DFT results

(110)-oriented intermetallic Ir2Co3 surface (space group I4/mmm), film thickness 3.7 Å; DFT-HSE06; calculated E_gap 0.0 eV